First-principles data

The complex formed by an As atom occupying a Si lattice site and a Cl atom occupying a C lattice site in 4H-silicon carbide (P63mc) (4H polytype, charge +2, Cs symmetry) was studied in r2SCAN, where its average Cl–Si bond length over 3 bonds to the defect Cl equals 2.241 Å and its net integrated spin magnetization equals 0 μ_B.